Computed values

Calculations on KPbAs (P63mc) with r2SCAN+rVV10 yield a conduction-band effective mass parallel to the ab plane of 0.21 mₑ and an effective electron mass in the c direction of 0.46 mₑ. With r2SCAN+U, we obtain for FeSO3 (#148) a rigidity modulus of 30.4 GPa, a Young's modulus (Y) of 80.5 GPa, a Poisson's ratio of 0.32, a ρ of 3.67 g cm⁻³, a K of 76.5 GPa and an elastic anisotropy index Aᵁ of 0.61. Calculations on PtSnSe (P213) with r2SCAN yield a computed smallest valence-to-conduction band separation at the same k-point of 0.92 eV and a computed electronic band gap Eg with SOC included of 0.60 eV. Calculations on BaY2Si6 (P6/mmm) with r2SCAN yield a first-neighbor distance r(Si–Si) of 2.29 angstrom, a minimum yttrium–silicon bond distance d_min of 3.18 angstrom and a minimum barium–silicon bond distance d_min of 3.24 angstrom. Calculations on HoNaRb2F6 (#87) with r2SCAN yield a number of electrons in occupied 4p states per Rb atom of 6.0, a centroid of the occupied Rb 4p PDOS (E_VBM = 0) of -6.80 eV, a number of electrons in occupied 5d states per Ho atom of 1.1, a centroid of the occupied Ho 5d PDOS (E_VBM = 0) of -1.32 eV, a number of electrons in occupied 2p states per F atom of 5.7 and a centroid of the occupied F 2p PDOS (E_VBM = 0) of -0.67 eV. With r2SCAN, we obtain for Zn3Ca2Ge (#26) a real part ε1 of the complex permittivity for 633 nm light of 1.7 and an imaginary part of the dielectric function at 633 nm of 25. With r2SCAN, we obtain for MgCuF6 (#149) a m* of holes parallel to the (001) plane of 4.2 mₑ and an effective mass of holes in the c direction of 3.4 mₑ. With r2SCAN shifted to the HSE06 gap, we obtain for Cu2B2SeS3 (#5) a long-wavelength index of refraction of 2.73, an optical permittivity ε_opt of 7.44, a refractive index at 589 nm of 2.89, a birefringence in the long-wavelength limit of 0.073, a birefringence at 589 nm of 0.088 and a direct-transition absorption onset at α = 1 × 10⁴ cm⁻¹ of 3.20 eV. Calculations on Si clathrate IV with r2SCAN yield a formation energy per atom of 0.11 eV atom⁻¹. Calculations on Co3Mn (#71) with r2SCAN yield an imaginary dielectric function ε2 (interband only) at 3 eV of 15 and an imaginary dielectric function ε2 (interband only) at 5 eV of 6.7. Calculations on CoMgAs2O7 (#14) with r2SCAN+U yield a net magnetization of 0.00 Bohr magnetons per atom. Calculations on Sc4MgPd2Zn (R-3m) with r2SCAN yield a small-sphere absorption in water over the 400–700 nm range of 23 μm²/μm³ and a small-sphere absorption in water over the 700–1350 nm range of 9.7 μm²/μm³.